DFT results

compound	space group	case	functional	remark	surface energy [J/m²]
NbCrSn4	F222	(010) surface	DFT (r2SCAN)	-	0.87
Ti4Cr2InGe (titanium chromium indium germanide)	P-4m2, #115	(101) surface plane	DFT (r2SCAN)	-	1.99
BiPo2O5F	P3m1, #156	(11-21) surface plane	DFT (r2SCAN)	perhaps lowered by a distortion	0.33
iron monosilicide	P2_1/c, #14	(10-2) surface plane	DFT (r2SCAN)	-	2.01
Ti2NiB3 (titanium nickel boride)	Cmcm, #63	(151) surface plane, treated as non-magnetic	DFT (r2SCAN)	-	2.96
sodium antimonate	Ima2, #46	(011) surface plane	DFT (r2SCAN)	-	0.24
Ni3SiH	Pm-3m, #221	(211) surface plane, treated as non-magnetic	DFT (r2SCAN)	-	1.63
intermetallic Ti4MoNi3	Cmcm, #63	(310) surface plane	DFT (PBEsol)	-	2.21
CsRbCu4F12 (cesium rubidium copper fluoride)	P2_1, #4	(011) surface plane	r2SCAN+rVV10	may be polar	0.54
Fe3Ge (iron germanide)	I4/mmm, #139	(213) surface plane	r2SCAN+rVV10	-	2.18
LaCuO3 (lanthanum copper oxide)	R-3c, #167	(11-20) surface plane	r2SCAN+U	-	1.24
Ca2VMoN4 (calcium vanadium molybdenum nitride)	P6_3/mmc, #194	(10-10) surface plane	DFT (r2SCAN)	-	1.38
Bi3CuO6 (bismuth copper oxide)	P2/m, #10	(111) surface plane	r2SCAN+U+rVV10	-	0.60
MnFe6	P-6m2	(10-13) surface	DFT (r2SCAN)	-	2.13
intermetallic Ca3YFe4Sn12	Pm-3n, #223	(110) surface plane	DFT (r2SCAN)	-	0.69
Cs3Ba2SrBi3	Amm2	(131) surface	r2SCAN+rVV10	may be polar	0.44
Mn3SnB (manganese tin boride)	Pm-3m, #221	(111) surface plane	DFT (r2SCAN)	-	1.51
cadmium polonide	F-43m, #216	(211) surface plane	DFT (r2SCAN)	-	0.30
NbCrAs2	P-3m1	(02-21) surface	DFT (r2SCAN)	-	1.20
AuGaSe2 (gold gallium selenide)	C2, #5	(11-2) surface plane	DFT (r2SCAN)	may be polar	0.32
PZT 50/50	I4mm, #107	(110) surface plane	DFT (r2SCAN)	-	0.90
CuOsO3 (copper osmium oxide)	R-3c, #167	(01-18) surface plane	DFT (r2SCAN)	-	1.10
diboron trisulfide	Cm, #8	(010) surface plane	DFT (r2SCAN)	-	0.24
ScZn2	P63/mmc	(21-30) surface	DFT (r2SCAN)	-	1.50
CuMgZnInSe4	I-4	(102) surface	r2SCAN+rVV10	-	0.59
Mo6VMg3Li2N12	P-31m, #162	(10-13) surface plane	DFT (r2SCAN)	-	2.58
NbCr2C2 (niobium chromium carbide)	P-3m1, #164	(01-11) surface plane, treated as non-magnetic	DFT (PBEsol)	-	2.69
intermetallic UTi	Pmma, #51	(112) surface plane	DFT (PBEsol)	-	2.20
Fe6NiIr3	R3m	(11-20) surface	DFT (r2SCAN)	-	2.26
Be4Al4C5 (beryllium aluminum carbide)	P-3m1, #164	(0001) surface plane	DFT (r2SCAN)	-	1.15
1T-vanadium disulfide	-	(0001) surface plane	r2SCAN+D4	-	0.17
intermetallic ZrTi3Mn8	P3m1, #156	(01-12) surface plane, treated as non-magnetic	DFT (PBEsol)	-	3.14